DFT results

## Ni migration along the Σ5 (310)[001] symmetric tilt grain boundary in fcc Rh
RPBE results
remark: the same calculation in r2SCAN missed its lab check; may depend on the cell's width
Q along [1-30] (formation + migration): 1.36 eV
activation energy in the easiest direction minus the bulk value: -1.89 eV
Qgb,min − Q_bulk + E_seg: -2.05 eV